Calculated properties

| crystal | case | functional | remark | result |
|---|---|---|---|---|
| bare Mo(110) | bis(ethylcyclopentadienyl)ruthenium adsorbed on a full inhibitor layer of acetic acid (bound by AcOH → C2H3O* + O* + ½ H2; 3.9 per nm²), 1.54 nm² cell | transition-state theory on r2SCAN+rVV10 | not checked against measurements; with estimated vibrations | Arrhenius E<sub>des</sub> for intact molecular desorption at 250 °C 0.92 eV; log10 of the desorption prefactor of the molecularly adsorbed species in s⁻¹ at 250 °C 18.2; base-10 logarithm of the rate constant for desorption of the intact molecule in s⁻¹ at 150 °C 7.3; base-10 logarithm of the rate constant for desorption of the intact molecule in s⁻¹ at 250 °C 9.4; base-10 logarithm of the rate constant for desorption of the intact molecule in s⁻¹ at 350 °C 10.8 |
| bare Ru(0001) slab | HfCl4 adsorbed on a full inhibitor layer of trichloro(propyl)silane (bound by Si(nPr)Cl3 → SiC3H7Cl* + 2 Cl*; 1.3 per nm²), 1.57 nm² periodic slab model | transition-state theory on optB88-vdW//r2SCAN+rVV10 | not checked against measurements; the inhibitors move aside, over an unknown barrier; with estimated vibrations | Arrhenius E<sub>des</sub> for intact molecular desorption at 250 °C 1.99 eV; base-10 logarithm of the rate constant for desorption of the intact molecule in s⁻¹ at 150 °C -6.1; base-10 logarithm of the rate constant for desorption of the intact molecule in s⁻¹ at 250 °C -1.6; base-10 logarithm of the rate constant for desorption of the intact molecule in s⁻¹ at 350 °C 1.5 |
| methylated amorphous SiO2 (a model of SiOCH), with 2.8 Si-CH3 and 1.4 OH per nm² | Hf(NO3)4 adsorbed, 1.45 nm² cell | transition-state theory on HSE06-D3(BJ)//r2SCAN+rVV10 | not checked against measurements; one patch of a glass that a learned potential made; the slab may have a lower form | Arrhenius E<sub>des</sub> for intact molecular desorption at 250 °C 0.86 eV; base-10 logarithm of the rate constant for desorption of the intact molecule in s⁻¹ at 150 °C 9.2; base-10 logarithm of the rate constant for desorption of the intact molecule in s⁻¹ at 250 °C 11.1; base-10 logarithm of the rate constant for desorption of the intact molecule in s⁻¹ at 350 °C 12.4 |
| clean TiN(100) surface | MoO2Cl2 adsorbed on a full inhibitor layer of ethanol (bound by EtOH → C2H5O* + ½ H2; 6.7 per nm²), less one molecule per cell,, 1.78 nm² periodic slab model | transition-state theory on optB88-vdW//r2SCAN+rVV10 | not checked against measurements; with estimated vibrations | Arrhenius E<sub>des</sub> for intact molecular desorption at 400 °C 3.57 eV; base-10 logarithm of the rate constant for desorption of the intact molecule in s⁻¹ at 250 °C -15.3; base-10 logarithm of the rate constant for desorption of the intact molecule in s⁻¹ at 400 °C -7.6; base-10 logarithm of the rate constant for desorption of the intact molecule in s⁻¹ at 550 °C -2.8 |
| amorphous Si3N4 with 4.3 F and 4.3 NH per nm² | aniline adsorbed, 1.16 nm² cell | transition-state theory on HSE06-D3(BJ)//r2SCAN+rVV10 | not checked against measurements; one patch of a glass that a learned potential made; the slab has a lower form | Arrhenius E<sub>des</sub> for intact molecular desorption at 250 °C 0.88 eV; base-10 logarithm of the rate constant for desorption of the intact molecule in s⁻¹ at 150 °C 7.9; base-10 logarithm of the rate constant for desorption of the intact molecule in s⁻¹ at 250 °C 9.9; base-10 logarithm of the rate constant for desorption of the intact molecule in s⁻¹ at 350 °C 11.2; base-10 logarithm of the rate constant for desorption of the intact molecule in s⁻¹ at 450 °C 12.2 |
| amorphous TiO<sub>2</sub> with 4.1×10¹⁴ OH/cm² | bis(tert-butylimido)bis(dimethylamido)molybdenum adsorbed, 1.46 nm² periodic slab model | transition-state theory on ωB97M-V//r2SCAN+rVV10 | not checked against measurements; one patch of a glass that a learned potential made | Arrhenius E<sub>des</sub> for intact molecular desorption at 250 °C 1.81 eV; base-10 logarithm of the rate constant for desorption of the intact molecule in s⁻¹ at 150 °C 2.9; base-10 logarithm of the rate constant for desorption of the intact molecule in s⁻¹ at 250 °C 7.0; base-10 logarithm of the rate constant for desorption of the intact molecule in s⁻¹ at 350 °C 9.8; base-10 logarithm of the rate constant for desorption of the intact molecule in s⁻¹ at 450 °C 11.8 |
| bare W(110) slab | tetrakis(dimethylamido)hafnium adsorbed on a full inhibitor layer of 1,3-diisopropylimidazol-2-ylidene (bound by IiPr → C9H15N2* + ½ H2; 1.3 per nm²), 1.48 nm² periodic slab model | transition-state theory on optB88-vdW//r2SCAN+rVV10 | not checked against measurements; the reference layer relaxed to a lower form; with estimated vibrations | Arrhenius E<sub>des</sub> for intact molecular desorption at 250 °C 1.13 eV; base-10 logarithm of the rate constant for desorption of the intact molecule in s⁻¹ at 150 °C 5.6; base-10 logarithm of the rate constant for desorption of the intact molecule in s⁻¹ at 250 °C 8.2; base-10 logarithm of the rate constant for desorption of the intact molecule in s⁻¹ at 350 °C 9.9 |
| bare C54-TiSi2(001) | HfCl4 adsorbed on a full inhibitor layer of trimethoxy(propyl)silane (bound by Si(nPr)(OMe)3 → SiC5H13O2* + CH3O*; 1.3 per nm²), 1.57 nm² cell | transition-state theory on rev-vdW-DF2//r2SCAN+rVV10 | not checked against measurements; the slab has a lower form; with estimated vibrations | Arrhenius E<sub>des</sub> for intact molecular desorption at 250 °C 1.09 eV; base-10 logarithm of the rate constant for desorption of the intact molecule in s⁻¹ at 150 °C 4.6; base-10 logarithm of the rate constant for desorption of the intact molecule in s⁻¹ at 250 °C 7.1; base-10 logarithm of the rate constant for desorption of the intact molecule in s⁻¹ at 350 °C 8.8 |
| amorphous HfO<sub>2</sub> with 6.7×10¹⁴ OH/cm² | (1,3-cyclohexadiene)(p-cymene)ruthenium adsorbed, 1.19 nm² periodic slab model | transition-state theory on HSE06-D3(BJ)//r2SCAN+rVV10 | not checked against measurements; one patch of a glass that a learned potential made | Arrhenius E<sub>des</sub> for intact molecular desorption at 250 °C 1.67 eV; base-10 logarithm of the rate constant for desorption of the intact molecule in s⁻¹ at 150 °C -1.2; base-10 logarithm of the rate constant for desorption of the intact molecule in s⁻¹ at 250 °C 2.6; base-10 logarithm of the rate constant for desorption of the intact molecule in s⁻¹ at 350 °C 5.1; base-10 logarithm of the rate constant for desorption of the intact molecule in s⁻¹ at 450 °C 7.0 |
| bare Cu(111) slab | HfCl4 adsorbed on a full inhibitor layer of ethanethiol (bound by EtSH → C2H5S* + ½ H2; 6.1 per nm²), less one molecule per cell,, 1.48 nm² periodic slab model | transition-state theory on rev-vdW-DF2//r2SCAN+rVV10 | not checked against measurements; the inhibitors move aside, over an unknown barrier; with estimated vibrations | Arrhenius E<sub>des</sub> for intact molecular desorption at 250 °C 0.78 eV; base-10 logarithm of the rate constant for desorption of the intact molecule in s⁻¹ at 150 °C 7.5; base-10 logarithm of the rate constant for desorption of the intact molecule in s⁻¹ at 250 °C 9.3; base-10 logarithm of the rate constant for desorption of the intact molecule in s⁻¹ at 350 °C 10.5 |
| bare Pt(111) | HfCl4 adsorbed on a full inhibitor layer of 3-hexyne (bound by hexyne → C6H9* + ½ H2; 3.0 per nm²), 1.67 nm² cell | transition-state theory on r2SCAN+rVV10 | not checked against measurements; with estimated vibrations | Arrhenius E<sub>des</sub> for intact molecular desorption at 250 °C 0.40 eV; log10 of the desorption prefactor of the molecularly adsorbed species in s⁻¹ at 250 °C 16.5; base-10 logarithm of the rate constant for desorption of the intact molecule in s⁻¹ at 150 °C 11.6; base-10 logarithm of the rate constant for desorption of the intact molecule in s⁻¹ at 250 °C 12.6 |
| amorphous Al<sub>2</sub>O<sub>3</sub> with 7.2×10¹⁴ OH/cm² | tricarbonyl(trimethylenemethane)ruthenium adsorbed on a full inhibitor layer of ethanol (bound by EtOH + OH* → C2H5O* + H2O; 5.4 per nm²), less one molecule per cell,, 1.11 nm² periodic slab model | transition-state theory on rev-vdW-DF2//r2SCAN+rVV10 | not checked against measurements; one patch of a glass that a learned potential made; the slab has a lower form; with estimated vibrations | Arrhenius E<sub>des</sub> for intact molecular desorption at 250 °C 0.68 eV; base-10 logarithm of the rate constant for desorption of the intact molecule in s⁻¹ at 150 °C 10.6; base-10 logarithm of the rate constant for desorption of the intact molecule in s⁻¹ at 250 °C 12.2 |